r²SCAN run on amorphous gallium-zinc oxide (1:5 Ga:Zn), O atom (bonded to 3 Zn; 2.77 Å from the defect) at interstitial H (charge +1; as a hydroxyl; nearest metals Ga at 2.5 Å, Zn at 2.6 Å, Zn at 2.9 Å, Zn at 2.9 Å and Zn at 3.0 Å) (remark: not checked against measurements; a learned potential made the glass; without the cell's charged background, about 0.2 eV higher per unit of positive charge; with the core hole its sign may differ) finished: initial-state O 1s binding-energy shift (relative to its element's mean in the defect-free film) = -0.29 eV, initial-state O 1s binding-energy shift (relative to the same atom without the defect) = 0.22 eV
r²SCAN run on amorphous multicomponent oxide with In, Ga and Zn cations in a mole ratio of 3:1:1, O atom (bonded to 3 In and 1 Zn; 3.15 Å from the defect) at an O vacancy holding one H (charge -1; as H on metal; the missing O was bonded to 3 In and 1 Zn; nearest metals In at 2.0 Å, Zn at 2.2 Å, In at 2.3 Å, In at 2.3 Å and Ga at 3.0 Å) (remark: not checked against measurements; a learned potential made the glass; it may ionize in a larger cell; metals trap two of the electrons, and in HSE06 such forms are almost never as stable as charge +1; includes a lasting rearrangement of the glass; without the cell's charged background, about 0.2 eV higher per unit of positive charge; with the core hole its sign may differ) finished: initial-state O 1s binding-energy shift (relative to its element's mean in the defect-free film) = -0.47 eV, initial-state O 1s binding-energy shift (relative to the same atom without the defect) = -0.14 eV
r²SCAN run on amorphous In-Ga-Zn oxide (In:Ga:Zn = 5:1:6), O atom (bonded to 4 In; 2.95 Å from the defect) at interstitial H (charge +1; as a hydroxyl; nearest metals In at 2.6 Å, In at 2.7 Å, In at 2.7 Å, Zn at 2.9 Å and Ga at 2.9 Å) (remark: not checked against measurements; a learned potential made the glass; includes a lasting rearrangement of the glass; without the cell's charged background, about 0.2 eV higher per unit of positive charge; with the core hole its sign may differ) finished: initial-state O 1s binding-energy shift (relative to its element's mean in the defect-free film) = 0.13 eV, initial-state O 1s binding-energy shift (relative to the same atom without the defect) = 0.07 eV
r²SCAN run on amorphous multicomponent oxide with In, Ga and Zn cations in a mole ratio of 1:3:2, O atom (bonded to 1 In, 1 Ga and 1 Zn; 3.15 Å from the defect) at an O vacancy (charge 0; the missing O was bonded to 2 In, 1 Ga and 1 Zn; nearest metals In at 1.8 Å, Zn at 1.9 Å, In at 2.3 Å, Zn at 3.2 Å and Ga at 3.2 Å) (remark: not checked against measurements; a learned potential made the glass; includes a lasting rearrangement of the glass; with the core hole its sign may differ) finished: initial-state O 1s binding-energy shift (relative to its element's mean in the defect-free film) = -0.30 eV, initial-state O 1s binding-energy shift (relative to the same atom without the defect) = 0.05 eV
r²SCAN run on amorphous indium-gallium oxide (1:5 In:Ga), O atom (bonded to 3 Ga; 3.89 Å from the defect) at interstitial H (charge -1; as H on metal; nearest metals Ga at 1.6 Å, Ga at 2.9 Å, In at 3.4 Å, In at 3.4 Å and Ga at 3.5 Å) (remark: not checked against measurements; a learned potential made the glass; usually not the lowest form at this charge; without the cell's charged background, about 0.2 eV higher per unit of positive charge; with the core hole its sign may differ) finished: initial-state O 1s binding-energy shift (relative to its element's mean in the defect-free film) = 0.36 eV, initial-state O 1s binding-energy shift (relative to the same atom without the defect) = 0.06 eV
r²SCAN run on amorphous InGaZnO4, O atom (bonded to 1 In, 2 Ga and 1 Zn; 3.19 Å from the defect) at an O vacancy with one H 2.6 Å away (charge -1; as H on metal; the missing O was bonded to 1 In, 1 Ga and 1 Zn; the metals nearest to the vacant site are In at 1.5 Å, Ga at 1.6 Å, Ga at 2.6 Å, Ga at 3.5 Å and Ga at 3.6 Å) (remark: not checked against measurements; a learned potential made the glass; the structure isn't a minimum in HSE06; metals trap two of the electrons, and in HSE06 such forms are almost never as stable as charge +1; without the cell's charged background, about 0.2 eV higher per unit of positive charge; with the core hole its sign may differ) finished: initial-state O 1s binding-energy shift (relative to its element's mean in the defect-free film) = -0.37 eV, initial-state O 1s binding-energy shift (relative to the same atom without the defect) = -0.32 eV
r²SCAN run on amorphous In-Ga-Zn oxide (In:Ga:Zn = 4:1:1), O atom (bonded to 3 In and 2 Zn; 2.94 Å from the defect) at interstitial H (charge -1; as H on metal; nearest metals Zn at 1.7 Å, In at 1.9 Å, In at 3.1 Å, Zn at 3.2 Å and In at 3.2 Å) (remark: not checked against measurements; a learned potential made the glass; usually not the lowest form at this charge; without the cell's charged background, about 0.2 eV higher per unit of positive charge; with the core hole its sign may differ) finished: initial-state O 1s binding-energy shift (relative to its element's mean in the defect-free film) = -0.37 eV, initial-state O 1s binding-energy shift (relative to the same atom without the defect) = 0.10 eV
r²SCAN run on amorphous multicomponent oxide with In, Ga and Zn cations in a mole ratio of 1:4:1, O atom (neighbours Ga at 1.90 Å (which has 4 O), Zn at 1.92 Å (4 O), Ga at 1.95 Å (5 O), Zn at 2.40 Å (4 O); 2.44 Å from the defect) at interstitial H (charge -1; as H on metal; nearest metals Ga at 1.7 Å, Zn at 1.9 Å, Zn at 2.6 Å, Ga at 3.1 Å and Ga at 3.3 Å) (remark: not checked against measurements; a learned potential made the glass; usually not the lowest form at this charge; without the cell's charged background, about 0.2 eV higher per unit of positive charge; with the core hole its sign may differ) finished: initial-state O 1s binding-energy shift (relative to its element's mean in the defect-free film) = -0.41 eV, initial-state O 1s binding-energy shift (relative to the same atom without the defect) = -0.78 eV
r²SCAN run on amorphous In-Ga-Zn oxide (In:Ga:Zn = 2:1:3), O atom (bonded to 2 In and 2 Zn; 3.94 Å from the defect) at an O vacancy holding two H (charge +2; as one H on metal and a hydroxyl; the missing O was bonded to 4 In; nearest metals In at 2.2 Å, In at 2.2 Å, In at 2.5 Å, Zn at 3.0 Å and In at 3.1 Å) (remark: not checked against measurements; a learned potential made the glass; includes a lasting rearrangement of the glass; without the cell's charged background, about 0.2 eV higher per unit of positive charge; with the core hole its sign may differ) finished: initial-state O 1s binding-energy shift (relative to its element's mean in the defect-free film) = 0.15 eV, initial-state O 1s binding-energy shift (relative to the same atom without the defect) = 0.21 eV
r²SCAN run on amorphous multicomponent oxide with In, Ga and Zn cations in a mole ratio of 10:1:1, O atom (bonded to 1 In, 1 Ga and 1 Zn; 2.48 Å from the defect) at an O vacancy holding one H (charge -1; as H on metal; the missing O was bonded to 3 In and 1 Ga; nearest metals In at 1.8 Å, Ga at 1.9 Å, In at 2.4 Å, In at 2.8 Å and In at 3.4 Å) (remark: not checked against measurements; a learned potential made the glass; it may ionize in a larger cell; metals trap two of the electrons, and in HSE06 such forms are almost never as stable as charge +1; without the cell's charged background, about 0.2 eV higher per unit of positive charge; with the core hole its sign may differ) finished: initial-state O 1s binding-energy shift (relative to its element's mean in the defect-free film) = -0.11 eV, initial-state O 1s binding-energy shift (relative to the same atom without the defect) = -0.27 eV
r²SCAN run on amorphous indium-zinc oxide (2:1 In:Zn), O atom (bonded to 2 In and 1 Zn; to 3 In and 1 Zn without the defect; 3.10 Å from the defect) at an O vacancy (charge +2; the missing O was bonded to 3 In; nearest metals In at 2.3 Å, In at 2.7 Å, In at 2.8 Å, Zn at 2.9 Å and Zn at 3.0 Å) (remark: not checked against measurements; a learned potential made the glass; includes a lasting rearrangement of the glass; without the cell's charged background, about 0.2 eV higher per unit of positive charge; with the core hole its sign may differ) finished: initial-state O 1s binding-energy shift (relative to its element's mean in the defect-free film) = 0.22 eV, initial-state O 1s binding-energy shift (relative to the same atom without the defect) = 0.31 eV
r²SCAN run on amorphous In-Ga oxide (In:Ga = 3:1), O atom (bonded to 3 In and 1 Ga; 2.73 Å from the defect) at an O vacancy holding two H (charge +2; as one H on metal and a hydroxyl; the missing O was bonded to 3 In and 1 Ga; nearest metals Ga at 2.0 Å, In at 2.1 Å, In at 2.2 Å, In at 2.4 Å and In at 3.6 Å) (remark: not checked against measurements; a learned potential made the glass; without the cell's charged background, about 0.2 eV higher per unit of positive charge; with the core hole its sign may differ) finished: initial-state O 1s binding-energy shift (relative to its element's mean in the defect-free film) = 0.24 eV, initial-state O 1s binding-energy shift (relative to the same atom without the defect) = 0.13 eV